| compound | symmetry | system | functional | remark | VBM depth below vacuum [eV] |
|---|---|---|---|---|---|
| Li2CaGeSe4(100) | I-42m | - | r2SCAN+rVV10 | - | 6.45 |
| K4BeAs2(0001) | R-3m | - | r2SCAN+rVV10 | - | 2.51 |
| suolunite (Ca2Si2O5(OH)2·H2O) | - | (110) facet | DFT (r2SCAN) | - | 5.34 |
| BaCr2O4 | P21/m | (001) surface | r2SCAN+rVV10 | - | 0.97 |
| KTiIO6 | P312 | (0001) surface | DFT (r2SCAN) | - | 5.61 |
| TiO(SO4) | C2/c | (010) surface | DFT (r2SCAN) | - | 8.36 |
| LaCuSe2 | P21/c | (11-1) surface | DFT (r2SCAN) | - | 4.92 |
| Ba2CaO3(10-12) | P-3m1 | - | DFT (r2SCAN) | - | 3.25 |
| patrónite (VS4) | - | (11-1) facet | r2SCAN+rVV10 | - | 5.30 |
| Ti2VO4 | C2/m | (201) surface | r2SCAN+U | - | 3.56 |
| Pr3GaO6(110) | Cmc21 | - | r2SCAN+rVV10 | 4f levels left out | 5.08 |
| Ac6NpO12(0001) | R-3 | - | DFT (r2SCAN) | - | 4.62 |
| Ba4IrO6(11-20) | R-3c | - | DFT (r2SCAN) | - | 2.00 |
| ordered MgTe0.8S0.2(210) | I-4 | - | r2SCAN+rVV10 | - | 6.02 |
| Ba2SnS4(110) | P21/c | - | DFT (r2SCAN) | - | 4.68 |
| AgCu2PSe4 | I-42m | (001) surface | r2SCAN+rVV10 | - | 5.06 |
| LiNi3AlO5(151) | C2/m | - | r2SCAN+U | - | 5.21 |
| Ba5Co4MnO14(100) | P21 | - | r2SCAN+U | - | 4.05 |
| tilasite (CaMg(AsO4)F) | - | (100) facet | DFT (r2SCAN) | - | 7.31 |
| Bi2SeS2(100) | Pnma | - | r2SCAN+rVV10 | - | 5.62 |
| Ba2PaP3 | C2/m | (10-1) surface | DFT (r2SCAN) | - | 3.61 |
| Na2BeSnS4(100) | I-4 | - | DFT (r2SCAN) | - | 6.43 |
| BiMg2O4(311) | Fd-3m | - | DFT (r2SCAN) | - | 4.76 |
| Au2C3S3(11-1) | C2/m | - | DFT (r2SCAN) | - | 5.41 |